Calculated properties

Within DFT (PBEsol), OSeZn2 (space group P-4m2) (remark: doubtful: the cell and its end members may not have kept one structure) is found to have an energy of mixing from ZnSe and ZnO in the F-43m structure of 158.2 meV/atom.